1. BaPbTi2O6 in I4mm, #107: r²SCAN formation energy -2.98 eV/atom
2. NbO2Br in Pnma, (100) surface: HSE06, with the vacuum from r²SCAN+rVV10 HSE06 depth of the valence band maximum below the vacuum level 7.89 eV, EA (HSE06) 5.17 eV
3. NdPdSb in P63/mmc, (10-12) surface: r²SCAN workfunction 3.46 eV
4. +2% strained Pd3Cu/Rh/Pt(111) surface: RPBE d-band center ε_d -1.89 eV
5. TlPb2Br4Cl3 (100) in C2/m, #12: r²SCAN+rVV10 ionization potential 7.60 eV
6. LaCuSi in P63/mmc: r²SCAN crystal density 5.93 g/cm³, signed distance to the hull of all other phases (positive above) -41 meV per atom, atomization energy per atom 4.83 eV/atom, electronic density of states at the Fermi level N(E_F) 0.29 per eV per atom
7. Cs2Ba8Pt3Au7 in Amm2: GGA-PBE V/N 34.6 A^3/atom
8. Mg point defect in the Al6Ga30N36 host: VASP (HSE06 on PBE+U geometries) defect level position above E_v 0.4177 eV, log10 of the hole-capture rate coefficient -4.61 cm³/s, peak temperature in deep level transient spectroscopy 168 K, rate coefficient for radiative electron capture 0.715 10⁻¹³ cm³/s
9. surface of H3CO–Si–Si(O)–H dimers strained by +1%: Quantum ESPRESSO (PBE, equivalent core) Si 2p core-level shift of the left atom 0.66 eV, Si 2p core-level shift of the right atom 0.50 eV
10. K2SiAs2 in Ibam: r²SCAN+rVV10 crystal density 2.94 g/cm³, signed distance to the hull of all other phases (positive above) -87 meV per atom, atomization energy per atom 3.14 eV/atom
11. MgIn2Ga2O7 in P6_3mc, #186: r²SCAN V/N 11.6 A^3/atom
12. Li-doped SnO (10^19.15 cm⁻³) grown at 680 °C with an anion share of 1: VASP (PBEsol) (remark: an upper limit) log₁₀ of the concentration of compensating charges in cm⁻³ 12
13. La3Te2Br2 in R-3m: vdW-DF3-opt2 formation energy -1.68 eV/atom
14. Tb2W2Si2C in C2/m, #12: GGA-PBEsol (remark: 4f levels left out) theoretical E_gap 0.00 eV
15. Ni7Cd2B7 in Cmcm, #63: r²SCAN crystal density 7.73 g/cm³, atomization energy per atom 5.06 eV/atom, electronic density of states at the Fermi level N(E_F) 0.288 per eV per atom
16. MgCu2-type SrPt2 (111), another cut: r²SCAN surface energy γ 1.21 J/m2
17. ThZr2W3Re3 in P-3m1, #164: r²SCAN magnetic moment 0.00 μB per atom
18. orthorhombic dicalcium silicide in Pnma, #62: r²SCAN theoretical E_g (direct) 0.53 eV [experimental value: band gap 0.9 eV (298 K, from conductivity slope or optical absorption edge, not stated which)]
19. PdAs2 (palladium diarsenide) in Pa-3, #205, (110) facet: r²SCAN workfunction 4.77 eV
20. CdTe: CdTe with 2 Cl added and 3 Te removed, in charge state +2, structure 61010a: r²SCAN net change in energy since the start -0.14 eV
21. NaCl-type thorium monoantimonide: r²SCAN theoretical E_gap 0.00 eV
22. Al primary knock-on atom in AlAs strained by −0.3%: PBEsol with the dimer method return barrier 0.555 eV
23. ScTiCu4 in P4/nmm, #129: GGA-PBE magnetic moment 0.00 μB per atom
24. BaAg2Si2 (101) in I4/mmm, #139: GGA-PBE workfunction 2.34 eV